DFT results

Q: What does r2SCAN + spin-orbit coupling give for monoclinic RbThBS4 (P21/m, no. 11)?
A: The valence-band spin splitting Δ_v is 0.00 meV, the valence-band spin-splitting constant is 0.00 eV Å, the conduction-electron spin splitting is 0.00 meV and the spin-splitting parameter α of the conduction band is 0.00 eV Å.

Task: estimate the r2SCAN result for orthorhombic Y3Zn8Ga3 (Immm, no. 71).
Answer: C11 165 GPa, C12 56.1 GPa, C13 35.4 GPa, C22 129 GPa, C23 56.6 GPa and C33 166 GPa

Q: What does r2SCAN+rVV10 give for trigonal Sn3As2S6 (P-3, no. 147)?
A: The calculated E_g is 0.48 eV.

Task: estimate the r2SCAN+rVV10 result for monoclinic RbPaSe2Cl (P21/m, no. 11).
Answer: electron DOS mass m_de 9.2 m₀, N_c at 300 K 7e+20 cm^-3, energy distance to the next-lowest conduction band with the same spin orientation 0.05 eV, hole density-of-states effective mass 22 m₀, effective valence band density of states (300 K) 2.6e+21 cm^-3 and separation of the two highest valence bands in the VBM spin channel 0.07 eV

Task: estimate the r2SCAN result for Mg8Au (I4/mmm).
Answer: absorptive part of the interband relative permittivity at 3 eV 3.3 and absorptive part of the interband relative permittivity at 5 eV 0.93

Task: estimate the r2SCAN result for monoclinic Sc2Pd3Zn2 (C2/m, no. 12).
Answer: volume per atom 16.6 Å³ per atom

Task: estimate the r2SCAN result for tetragonal Ba3FeSbO7 (I4mm, no. 107).
Answer: Néel transition temperature 293 K, magnetic ordering temperature in the mean-field approximation 676 K, Weiss temperature -625 K, bandwidth of spin-wave excitations 75 meV, maximum magnon propagation speed 33 km s⁻¹ and lowest spin-wave speed c_min 0.18 km s⁻¹

Q: What does r2SCAN give for orthorhombic Nb5MnRu6 (Immm, no. 71)?
A: The mean net atomic charge of Nb from Bader analysis is 1.17 e, the mean net atomic charge of Mn from Bader analysis is 0.65 e and the mean net atomic charge of Ru from Bader analysis is -1.08 e.

Task: estimate the r2SCAN result for tetragonal SrY2F8 (P4/mmm, no. 123).
Answer: bandgap (r2SCAN, SOC not included) 7.54 eV

Q: What does r2SCAN give for Mg4Rh2Bi5 (P2/m)?
A: The volume per atom is 24.1 Å³ per atom.

Task: estimate the r2SCAN result for ZrFe4B4 (P42/nmc).
Answer: N(E_F) 0.31 per eV per atom

Task: estimate the r2SCAN result for Sc2FeAgC (P4/mmm).
Answer: scandium 3d density of states at the Fermi energy per eV per scandium atom 0.39, iron 3d density of states at the Fermi energy per eV per iron atom 0.28, silver 4d density of states at the Fermi energy per eV per silver atom 0.035 and carbon 2p density of states at the Fermi energy per eV per carbon atom 0.039

Task: estimate the r2SCAN result for Li2GeF6 (P42/mnm).
Answer: slope of E_g versus pressure 54.5 meV/GPa, calculated band-gap deformation potential dE_g/d ln V -3.22 eV, calculated volume deformation potential of the minimum direct band gap -3.22 eV and modulus of hydrostatic compression 59.0 GPa

Task: estimate the r2SCAN result for cubic FeRhPdZn (F-43m, no. 216).
Answer: magnetic moment 1.03 μB/atom

Task: estimate the r2SCAN+rVV10 result for monoclinic Ba2RhZnN (P21/m, no. 11).
Answer: nitrogen electric field gradient (V_zz) -0.76 ×10²¹ V/m², η of the EFG at N 0.53, size of the N NMR quadrupolar coupling C_Q 0.378 MHz and highest nuclear quadrupole resonance frequency of nitrogen 0.333 MHz

Q: What does r2SCAN give for orthorhombic V3Rh2Ir3 (Immm, no. 71)?
A: The rhodium electric field gradient (V_zz) is 1.03 ×10²¹ V/m² and the η of the EFG at Rh is 0.98.